Simulation summary

Task: estimate the r2SCAN on HSE06 geometries result for substitutional Tc on the Sn site (Tc(Sn)) in rutile SnO2 (charge 0, spin 3/2, about D2h symmetry, nucleus: Tc with 6 O at 2.02 to 2.03 Å, part of the defect and with the most spin) (remark: transition-metal guests' couplings missed their lab check; the orbital term is left out, and may be large).
Answer: a_iso for technetium-99 -328 MHz and technetium-99 anisotropic hyperfine coupling b (A∥ = a + 2b) -4.98 MHz

Q: What does HSE give for substitutional Tc on the Ti site (Tc(Ti)) in tetragonal SrTiO3 (charge -1, spin 1, about C2h symmetry, nucleus: Tc with 6 O at 1.98 to 2.02 Å, part of the defect and with the most spin) (remark: transition-metal guests' couplings missed their lab check; some of the distortion may be the host's own; the orbital term is left out, and may be large)?
A: The a_iso for technetium-99 is -383 MHz and the technetium-99 anisotropic hyperfine coupling b (A∥ = a + 2b) is 43.7 MHz.

Q: What does PBEsol on HSE06 geometries give for a technetium dopant on a gallium site in monoclinic ZnGaInO4 (space group P2/m, #10) (Ga and Zn ordered in rows, charge +1, spin 3/2, about Cs symmetry, nucleus: Tc with 5 O at 1.89 to 2.09 Å, part of the defect and with the most spin) (remark: transition-metal guests' couplings missed their lab check; the orbital term is left out, and may be large)?
A: The a_iso for technetium-99 is -209 MHz and the technetium-99 anisotropic hyperfine coupling b (A∥ = a + 2b) is -14.4 MHz.